Simulation summary

HSE06 on r2SCAN geometries gives an O atom (bonded to 2 In and 1 Zn; 3.75 Å from the defect) at interstitial H (charge -1; as a hydroxyl; nearest metals Zn at 2.4 Å, Zn at 2.4 Å, Zn at 2.5 Å, In at 2.7 Å and In at 3.0 Å) in amorphous InZnO_x (In/Zn = 1/1) (remark: such values missed their lab check; a learned potential made the glass; it may ionize in a larger cell; metals trap two of the electrons, and in HSE06 such forms are almost never as stable as charge +1) a ¹⁷O quadrupole coupling constant (C_Q) of 5.47 MHz. PBEsol ΔSCF on r2SCAN+rVV10 geometries gives a C atom (in a molecule with no bond to the surface; bonded to 2 O and C) of intact adsorbed acetic acid on Si(100)-(2×1) with every dimer capped by one OH and one H, the OH groups aligned on one side of the row (surface coverage 0.85 nm⁻²) (remark: not checked against measurements; at best metastable, as a reacted form is lower; less sure, as electrons probably drifted into a level that the hole pulls down; a charge-transfer final state, so the main line may lie higher) a ΔBE(C 1s) vs. C bonded to 2 O and C in AcOH(g) of -2.34 eV. ωB97M-V//ωB97X-D3(BJ) gives the gas-phase dissociation AlMe2(SiCl3) → AlMe(SiCl3) + CH3 (remark: not checked against measurements) a D_0 of 3.55 eV. r2SCAN+SOC + Boltzmann transport with a constant mean free path predicts that Sr₂Pt₂Cd (Immm) (structure optimized with r2SCAN, axes chosen so that c > b > a) (remark: the same calculation in r2SCAN missed its lab check; a component's sign depends on the scattering that is assumed) has a low-field ordinary Hall constant at 295 K for a field applied along the a direction (positive if hole-like) of -0.347 ×10⁻¹⁰ m³/C, an ordinary Hall coefficient for B ∥ b and ω_cτ ≪ 1 at 295 K (R_H < 0 for electrons) of -2.72 ×10⁻¹⁰ m³/C, an ordinary weak-field Hall coefficient at 295 K with the field along the c axis (negative for electron-like carriers) of -1.25 ×10⁻¹⁰ m³/C and an orientation-averaged normal Hall coefficient at 295 K (low field, negative for n-type conduction) of -1.44 ×10⁻¹⁰ m³/C. binary-encounter-Bethe (BEB) theory on Hartree-Fock orbitals with an ωB97M-V threshold predicts that gaseous Ir(CO)(PF3) (name: carbonyl(trifluorophosphine)iridium) (remark: not checked against measurements; Hartree-Fock's electronic state may differ from DFT's) has an electron-impact ionization rate constant (Maxwellian EEDF, T_e = 2 eV) of 4.2e-16 m³/s, an electron-impact ionization rate constant (Maxwellian EEDF, T_e = 3 eV) of 2.9e-15 m³/s, an electron-impact ionization rate constant (Maxwellian EEDF, T_e = 5 eV) of 1.7e-14 m³/s and an electron-impact ionization rate constant (Maxwellian EEDF, T_e = 10 eV) of 8.4e-14 m³/s. transition-state theory on r2SCAN+rVV10 predicts that bis(cyclopentadienyl)ruthenium adsorbed on H/4H-SiC(0001) (one H on every first-layer Si) (A = 0.98 nm², P = 10 Pa) (remark: not checked against measurements; on the hexagonally stacked one of this polytype's two terraces) has a log10 of the equilibrium site occupancy (fraction of sites) by the intact molecule at 250 °C, neglecting reactions of -9.1. rev-vdW-DF2 on r2SCAN+rVV10 geometries gives one Ru atom on free-standing monolayer h-BN with a single B vacancy, at 6% biaxial tension (remark: the same calculation in r2SCAN+rVV10 missed its lab check) a −ΔE_ads at the most stable site, relative to the free atom of 9.51 eV, an E_TS (through-sheet penetration, free atom = 0) of -8.92 eV, a lowest-energy-site energy with respect to an adatom on the pristine monolayer of -7.80 eV and an E_TS for penetration vs. adatom on the pristine sheet of -7.21 eV. ωB97X-D3(BJ) predicts that gaseous GaMe(SiMe3)⁻ (singlet, anion of: methyl(trimethylsilyl)gallium) has a ZPE correction of 3.938 eV. HSE06 on r2SCAN geometries predicts that an In atom (neighbours O at 2.06, 2.07, 2.13, 2.16 and 2.24 Å; nearest metal Zn at 2.87 Å; 7.41 Å from the defect) at an O vacancy holding one H (charge 0; as H on metal; the missing O was bonded to 2 In and 2 Zn; nearest metals Zn at 1.7 Å, Zn at 1.7 Å, In at 2.7 Å, Ga at 3.0 Å and In at 3.2 Å) in a-InGaZnO₄ obtained at a quenching rate of 270 K ps⁻¹ (remark: a learned potential made the glass; the structure isn't a minimum in HSE06; it may ionize in a larger cell; this form is never the stable one in HSE06) has a s contribution to the local spin moment in the PAW sphere of 0.003 electrons, a p-orbital spin population in the atom's PAW sphere of 0.002 electrons and a d contribution to the atomic spin moment inside the PAW sphere of 0.001 electrons. hybrid DFT (HSE06) gives a Mo atom occupying a B lattice site (Mo_B) in Al₇BN₈ (Cm) (ordered alloy, chemical potentials referenced to the elemental phases) (remark: a hybrid suits this metal reservoir poorly; not checked against measurements) a charge-state -1 formation energy (E_F at the VB maximum) of 5.88 eV and a charge-state -3 formation energy (E_F at the VB maximum) of 15.79 eV. harmonic transition-state theory on r2SCAN+rVV10//rev-vdW-DF2 predicts that AlH(CH₃)₂(ads) → AlH(CH₃)(ads) + CH₃(ads) on θ-CuAl₂(001) (Al-terminated, Cu precoverage 21.9 nm⁻²) (1.46 nm² surface supercell) (remark: the same calculation in rev-vdW-DF2 missed its lab check on clean surfaces' barriers; the surface itself rearranges; a bond is so stretched that an adsorbate may be little more than its pieces; the layer rearranges into a lower form than its reference; an adsorbed state may be short-lived; the layer has a lower arrangement that the search missed; counts from the reactant's rearranged layer; the top may be too high, as its layer is in a higher form than the reactant's; the layer is metastable) has a log10 of the reverse rate constant in s⁻¹ at 300 °C, per site at unit coverages of 10.5. r2SCAN+rVV10 predicts that HfCp2Me2 adsorbed on Mo(110), with half a layer of O in threefold hollows (2×1) (undissociated, 0.89 molecules/nm²) (remark: not checked against measurements; at best metastable, as a reacted form is lower in r2SCAN+rVV10) has an E_ad (negative values indicate attraction to the surface) of -1.39 eV. optB88-vdW//r2SCAN+rVV10 gives the reaction [C6H6N]* + Mo(C6H6)2 → [C6H6N]Mo(C6H6)* + C6H6 at a full inhibitor layer of aniline (bound by aniline → C6H6N* + ½ H2; 4.5 per nm²) on clean TiN (100) facet (1.78 nm² surface unit cell) (remark: not checked against measurements; a structure isn't fully relaxed; from a constrained structure, not a true saddle) an E_TS relative to the separated reactants of 5.11 eV and a ΔE‡ (from the adsorbed state) of 5.84 eV. DD-RSH-CAM predicts that a Ca atom occupying a Si lattice site (Ca_Si) in beta-Si₃N₄ (remark: this charge state isn't settled) has a Ca–N nearest-neighbour bond length for charge +4 of 2.30 Å, a displacement of Ca from the lattice site in charge state +4 of 1.97 Å, a Ca–N nearest-neighbour bond length for charge +1 of 2.24 Å, a displacement of Ca from the lattice site in charge state +1 of 2.22 Å, a Ca–N nearest-neighbour bond length for charge 0 of 2.22 Å and a displacement of Ca from the lattice site in charge state 0 of 2.22 Å. r2SCAN+rVV10 predicts that (diethylamino)trimethylsilane adsorbed on methylated a-SiO₂ representing SiOCH, with surface densities of 2.8 nm⁻² for Si-CH₃ and 1.4 nm⁻² for OH (1.45 nm² surface unit cell) (remark: one patch of a glass that a learned potential made; the slab may have a lower form) has a change in the surface-normal dipole moment per cell on adsorption, positive if its positive end is on the vacuum side of 0.38 e Å, a shift in the adsorption energy due to zero-point vibrations of 0.06 eV and an adsorption entropy ΔS_ads at 250 °C and 1 bar, harmonic approximation of -206 J/(mol K). r2SCAN+rVV10 predicts that polar orthorhombic ZrO₂ (space group 29) with cation-site Ba at 3.12% and compensating O vacancies on 1.56% of the O sublattice (single-domain (001) epitaxial film at -3% in-plane biaxial strain, single Zr₃₁BaO₆₃ SQS, 1 ∥ long axis, 3 ∥ polarization defined relative to the fluorite phase) has a clamped-ion elastic stiffness constant c33 of 424 GPa. r2SCAN+rVV10 gives the reaction C4H10N* + H2O → BuNH2 + OH* at a full inhibitor layer of butylamine (bound by BuNH2 + OH* → C4H10N* + H2O; 4.2 per nm²) on amorphous HfO₂ surface bearing 6.7 OH groups per nm² (1.19 nm² surface unit cell) (remark: this method missed its lab check on layers' densities and losses; a higher saddle may lie on the way; a lower path may exist; an unconfirmed saddle; one patch of a glass that a learned potential made) a ΔE‡ (from the adsorbed state) of 0.97 eV and an E_TS relative to the separated reactants of 0.10 eV. r2SCAN+rVV10 gives polar o-HfO₂ with 3.12% of the cations replaced by C (cell relaxed to zero stress, single Hf₃₁CO₆₄ SQS, all units switched together via the tetragonal structure) (remark: the tetragonal structure is distorted) a volume per cation at the transition state of 33.24 Å3 and a calculated energy gap (at the transition state) of 4.9 eV. B2GP-PLYP-D3(BJ)//ωB97X-D3(BJ) predicts that the gas-phase dissociative ionization e⁻ + CuCp(CO) → Cu(CO) + Cp⁺ + 2 e⁻ (remark: not checked against measurements) has a 0 K thermochemical limit for the reaction of 12.29 eV. rev-vdW-DF2 gives the reaction Ru(Me-amd)* → Ru* + Me-amd* on Ru/Si-terminated CsCl-type RuSi(110) (Me-amd: N,N'-dimethylacetamidinate) (remark: this method puts whole depositions too far uphill) a ΔE_rxn (species adsorbed separately) of 0.27 eV. PBEsol ΔSCF on r2SCAN geometries gives Ga on Hf's site next to interstitial H in HfZrO4 (Pc) (polar orthorhombic phase, Hf and Zr in alternate (001) planes, charge -2, atom: Ga with 6 O at 1.97 to 2.29 Å, part of the defect) (remark: such values missed their lab check, which had only other elements) a ΔE_B(Ga 2p) relative to Ga_Hf (q = -1) of -0.08 eV. hybrid DFT (HSE06) gives polar orthorhombic Hf₀.₅Zr₀.₅O₂ (space group 29) with cation-site Sc at 18.8% and compensating O vacancies on 4.69% of the O sublattice (fully relaxed (zero stress), one Hf₁₃Zr₁₃Sc₆O₆₁ SQS realization, single ferroelectric domain, Voigt axes 1 ∥ long lattice vector and 3 ∥ P counted from fluorite) (remark: not checked against measurements; the polar phase is strongly distorted; a more distorted form of the stress-free polar phase is lower) a piezoelectric constant e31 of 2.27 C/m2, a piezoelectric constant e32 of -0.59 C/m2, a piezoelectric constant e15 of 0.54 C/m2 and a piezoelectric constant e24 of 1.20 C/m2. r2SCAN ΔSCF on r2SCAN+rVV10 geometries predicts that an N atom (bonded to 3 Ir of the surface) of adsorbed atomic N on Ir(111), with a quarter layer of O in fcc hollows (2×2) (coverage 0.98 per nm²) (remark: not checked against measurements) has a ΔBE(N 1s) vs. N bonded to 3 H in gas-phase NH₃, after adding the work function Φ of the adsorbate-free surface of -2.69 eV, an initial-state contribution to ΔCEBE(N 1s) w.r.t. N bonded to 3 H in an isolated NH₃ molecule, with the work function φ of the adsorbate-free slab added of 3.25 eV and a core-hole relaxation component of the nitrogen 1s binding energy shift relative to N bonded to 3 H in an isolated NH₃ molecule, vacuum-aligned by adding the work function of the adsorbate-free slab of -5.94 eV. a collision-limit estimate on CCSD(T)//PBE0-D3(BJ) gives the gas-phase reaction WF5(OH) → WF4(OH) + F (remark: not checked against measurements) an upper bound on log10(k∞/s⁻¹) at 200 °C of -33.7, an upper bound on log10(k∞/s⁻¹) at 300 °C of -24.9 and an upper bound on log10(k∞/s⁻¹) at 400 °C of -18.6.